DFT results

β-Si3N4(0001) with 6.0 NH2/nm² and 6.0 NH/nm², band of the symmetric N-H stretch of weakly hydrogen-bonded NH2 bonded to Si (one mode per cell) at the reacting site before the step N-H* + SiCl4 → N-SiCl3* + HCl, cell area 1.5 nm²; PBEsol (remark: not checked against measurements; rough, from few k-points); per-cell infrared absorption intensity summed over x and y in the surface plane: 230 km/mol
SiO2(101) (α-cristobalite, 4.9 single silanols/nm²), band of the bend of OH bonded to Si (mixed with the Si-O stretch of O bonded to B and Si; Si-O stretch of OH bonded to Si; 2 modes per cell) at the reacting site after the step O-H* + BCl3 → O-BCl2* + HCl, cell area 1.6 nm²; rev-vdW-DF2 (remark: not checked against measurements; the product may have lower forms); per-cell infrared absorption intensity for light polarized normal to the surface: 2.1 km/mol
Si(111), with one OH on each top Si atom, band of the bend of OH bonded to Si (4 modes per cell) at the reacting site after the step O-H* + MoO2Cl2 → O-MoO2Cl* + HCl, 1.2 nm² cell; rev-vdW-DF2 (remark: not checked against measurements; an idealized termination; the product may have lower forms); per-cell infrared absorption intensity for light polarized normal to the surface: 150 km/mol
a-InGaZnO4 surface at a coverage of 6.9 OH/nm², band of the skeletal bend at Al bonded to C and three O (mixed with the Ga-O stretch of O bonded to Al, Ga and Zn; the higher in wavenumber of 2 such; one mode per cell) at the reacting site before the step O-AlMe(OiPr)* + H2O → O-Al(OH)(OiPr)* + CH4 (earlier: AlMe2(OiPr) monomer binds at O-H and loses Me as CH4), cell area 1.2 nm²; rev-vdW-DF2 (remark: not checked against measurements; one small patch, and a learned potential made the glass; less sure, as it couples to atoms that were held); per-cell infrared absorption intensity for light polarized normal to the surface: 44 km/mol
hydroxylated m-HfO2(-111) (2.3 terminal OH and 2.3 μ-OH per nm²), band of the bend of OH bonded to Mo (mixed with the Hf-O stretch of O bonded to Hf and Mo; one mode per cell) at the reacting site after the step O-MoO2Cl* + H2O → O-MoO2(OH)* + HCl (earlier: MoO2Cl2 binds at O-H and loses Cl as HCl), cell area 1.3 nm²; rev-vdW-DF2 (remark: not checked against measurements; the product may have lower forms); per-cell infrared absorption intensity for light polarized normal to the surface: 130 km/mol
bare Mo(110) surface, band of the in-plane vibration of H bonded to three Mo (mixed with the up-and-down vibration of H bonded to three Mo; the lower in wavenumber of 2 such; one mode per cell) at the reacting site before the step NMe2* + H* → HNMe2 (earlier: HNMe2 dissociates at a bond to H), cell area 1.1 nm²; rev-vdW-DF2 (remark: not checked against measurements); per-cell infrared absorption intensity for light polarized normal to the surface: 0.1 km/mol
α-Al2O3(0001) (hydroxylated, bridging OH: 15.3 nm⁻²), band of the bend of OH bonded to two Al (the highest in wavenumber of 4 such; one mode per cell) at the reacting site after the step O-H* + MoCl5 → O-MoCl4* + HCl, cell area 1.4 nm²; r2SCAN+rVV10 (remark: not checked against measurements; the product may have lower forms); per-cell infrared absorption intensity for light polarized normal to the surface: 0.8 km/mol